Computed values

formula & symmetry & case & theory & result \\
\hline
ScInGa$_2$O$_6$ & R3 & biaxially strained by +1.5% in the (0001) plane & DFT-PBEsol & mean atomic volume 11.0 Å³/atom \\
CoMn & P$\bar{6}$m2 & - & optB86b-vdW & formation enthalpy -0.02 eV per atom \\
In$_3$BP$_2$As$_2$ & Pmm2 & - & hybrid DFT (HSE06) & theoretical band-gap energy 0.60 eV \\
KRbAu$_2$ & Fm$\bar{3}$m & - & DFT-PBE & crystallographic density D$_x$ 6.190 g/cc; nearest-neighbor distance averaged over all atoms 3.561 Å; lattice parameter a 8.225 Å; mean K-site bond distance (CN = 8) 3.561 Å \\